Simulation summary

Task: estimate the the Boltzmann equation for a metal (on r²SCAN's electron-phonon coupling, with PBEsol's spin-orbit correction) result for In4 Sb1 Te3 (I4/mmm).
Answer: electron MFP at 300 K (r²SCAN, incl. SOC correction if any) 8.2 nm, r2SCAN electron-phonon resistivity at 300 K, SOC-corrected where applicable 19.35 uOhm cm, ρ(300 K) for 8 nm × 8 nm wire (r2SCAN, SOC-corrected where applicable) 29.8 uOhm cm, Drude momentum relaxation time of electrons at 300 K in r2SCAN, with any spin-orbit coupling correction included 7.0 fs, resistivity anisotropy ρ_max/ρ_min 1.07 and electrical resistivity due to phonon scattering at 300 K along the least resistive direction 18.92 uOhm cm

Q: What does the Boltzmann equation for a metal (on r²SCAN's electron-phonon coupling, with PBEsol's spin-orbit correction) give for Sb1 Sc4 Te4 (C2/m)?
A: The electron MFP at 300 K (r²SCAN, incl. SOC correction if any) is 9.7 nm, the r2SCAN electron-phonon resistivity at 300 K, SOC-corrected where applicable is 35.55 uOhm cm, the ρ(300 K) for 8 nm × 8 nm wire (r2SCAN, SOC-corrected where applicable) is 62.8 uOhm cm, the τ_Drude(300 K) is 19.2 fs, the ratio of worst-direction to best-direction resistivity in r2SCAN, after any SOC correction is 1.56 and the phonon-limited resistivity at 300 K along the most conductive direction (r2SCAN, with any spin-orbit correction) is 30.27 uOhm cm.